Simulation summary

With DFT (r2SCAN), we obtain for Mg3ZrCu8 in P3m1 a formation energy of -0.14 eV per atom.
Calculations on Ba2La2Se5 in Cmcm with r2SCAN+rVV10 yield a shear modulus of 18 GPa and a Young's modulus of 48 GPa.